* the reaction W((CH3)3CN)2(N(CH3)2)2(g) + BH3(g) → W(s) + BH2N(CH3)2(g) + HN(CH3)2(g) + 3 C2H4(g) + 2 HCN(g) + 2 H2(g): r2SCAN+rVV10//rev-vdW-DF2 (remark: this method missed its lab check, putting depositions too far uphill) electronic reaction energy 6.01 eV, reaction free energy with each gas at 1 bar (200 °C) 0.31 eV, reaction free energy with each gas at 1 bar (300 °C) -0.73 eV, reaction free energy with each gas at 1 bar (400 °C) -1.76 eV
* reaction TiI4(g) + 4 SiH3CH3(g) → TiSi2(s) + 2 SiI2(g) + 4 H2(g) + 4 CH4(g): r2SCAN+rVV10//rev-vdW-DF2 (remark: this method missed its lab check, putting depositions too far uphill) electronic reaction energy 2.06 eV, reaction free energy with each gas at 1 bar (200 °C) -0.64 eV, reaction free energy with each gas at 1 bar (300 °C) -1.19 eV, reaction free energy with each gas at 1 bar (400 °C) -1.74 eV
* reaction Pt(MeCp)(CH3)3(g) + CH3CH(CH3)OH(g) → Pt(s) + cyclo[C(CH2)CHCHCHCH](g) + CH3C(CH3)O(g) + 3 CH4(g): rev-vdW-DF2 (remark: this method missed its lab check, putting depositions too far uphill) electronic reaction energy -1.21 eV, reaction free energy with each gas at 1 bar (200 °C) -3.36 eV, reaction free energy with each gas at 1 bar (300 °C) -3.76 eV, reaction free energy with each gas at 1 bar (400 °C) -4.15 eV
* Ni(CH2CHCH2)2(g) + 6 O2(g) → Ni(s) + 6 CO2(g) + 5 H2(g): optB88-vdW//rev-vdW-DF2 (remark: this method missed its lab check, putting depositions too far uphill) electronic reaction energy -24.65 eV, reaction free energy with each gas at 1 bar (200 °C) -27.28 eV, reaction free energy with each gas at 1 bar (300 °C) -27.69 eV, reaction free energy with each gas at 1 bar (400 °C) -28.11 eV
* reaction Cu(P(CH3)3)(acac)(g) + 11/2 O3(g) → Cu(s) + CH3C(O)CHO(g) + P(CH3)3(g) + 2 CO2(g) + 11/2 O2(g) + 3/2 H2O(g), acac: acetylacetonate: rev-vdW-DF2 (remark: this method missed its lab check, putting depositions too far uphill) electronic reaction energy -17.25 eV, reaction free energy with each gas at 1 bar (200 °C) -20.43 eV, reaction free energy with each gas at 1 bar (300 °C) -21.09 eV, reaction free energy with each gas at 1 bar (400 °C) -21.73 eV
* reaction Ir(CH2CHCH2)(CO)3(g) + 17/2 O3(g) → Ir(s) + 3 CO2(g) + 3 CO(g) + 17/2 O2(g) + 5/2 H2O(g): r2SCAN+rVV10//rev-vdW-DF2 (remark: this method missed its lab check, putting depositions too far uphill) electronic reaction energy -31.17 eV, reaction free energy with each gas at 1 bar (200 °C) -36.20 eV, reaction free energy with each gas at 1 bar (300 °C) -37.25 eV, reaction free energy with each gas at 1 bar (400 °C) -38.28 eV
* reaction Rh(hfac)(CO)2(g) + 1/2 N2H4(g) → Rh(s) + 2 CF3CHO(g) + HCN(g) + 2 CO(g), hfac: hexafluoroacetylacetonate: rev-vdW-DF2 (remark: this method missed its lab check, putting depositions too far uphill) electronic reaction energy 3.27 eV, reaction free energy with each gas at 1 bar (200 °C) 0.13 eV, reaction free energy with each gas at 1 bar (300 °C) -0.46 eV, reaction free energy with each gas at 1 bar (400 °C) -1.03 eV
* reaction MoCp2Cl2(g) + 2 chd(g) → Mo(s) + 2 C6H6(g) + 2 CpH(g) + 2 HCl(g), chd: 1,3-cyclohexadiene: RPBE//rev-vdW-DF2 (remark: this method missed its lab check, putting depositions too far uphill) electronic reaction energy -0.08 eV, reaction free energy with each gas at 1 bar (200 °C) -2.53 eV, reaction free energy with each gas at 1 bar (300 °C) -2.97 eV, reaction free energy with each gas at 1 bar (400 °C) -3.41 eV
* reaction Co(tmeda)Cl2(g) + chd(g) → Co(s) + tmeda(g) + C6H6(g) + 2 HCl(g), chd: 1,3-cyclohexadiene, tmeda: tetramethylethylenediamine: rev-vdW-DF2 (remark: this method missed its lab check, putting depositions too far uphill) electronic reaction energy 0.41 eV, reaction free energy with each gas at 1 bar (200 °C) -1.11 eV, reaction free energy with each gas at 1 bar (300 °C) -1.36 eV, reaction free energy with each gas at 1 bar (400 °C) -1.62 eV